First-principles data

1. SiGe (001) [Pmma, no. 51], 11.2 Å film, hydrogen-capped: vdW-DF2 E_vac − E_VBM 5.19 eV
2. Pb3Sn2GeP6 [P31m]: r2SCAN+D3(BJ) (remark: doubtful: the cell and its end members may not have kept one structure) E_mix (ref. PbSnP2 and PbGeP2, both P3m1) -4.076 meV/atom
3. TaNbC2 (10-10) [R-3m, no. 166], 4.6 Å film: PET-MAD-S 1.6 (machine-learned potential) γ_surf 3.80 J/m^2
4. W5Mo2 (001) [C2/m, no. 12], 5.3 Å film: PBE mean NN distance 2.584 Å, film thickness measured between the outermost atomic centers 4.214 Å, shortest interatomic distance d_min 2.571 Å
5. In (indium metal) [R-3m, no. 166], (10-11) face, 8.6 Å film: PBE γ_surf 0.28 J/m^2 [expt.: In (I4/mmm): mean surface energy 0.63 J/m² (generally measured just below the melting point)]
6. Sc2InN3 [P-3m1, no. 164], neutral In-on-Sc antisite (site 3 of 3), 48-atom cell: HSE03 theoretical widest band gap in the vicinity of the Fermi level 1.612 eV, theoretical gap between the highest occupied and lowest unoccupied levels 1.612 eV
7. NiSi2 (nickel disilicide), (111) thin film, about 12 Å thick: rSCAN vacuum work function 4.71 eV
8. TiO2 (titanium(IV) oxide) [Pnma, no. 62], (001) face, 13.5 Å film: PBEsol γ_surf 0.80 J/m^2 [expt.: TiO2 (rutile, P42/mnm): mean surface energy 2.2 J/m² (surface enthalpy)]